formula & space group & system & theory & total energy with respect to the P-6m2 configuration with 33% unlike-atom pairs [meV atom⁻¹] \\
\hline
In2TeSe & P3m1 & P3m1 order with 0% unlike pairs & RPA@r2SCAN & -0.287 \\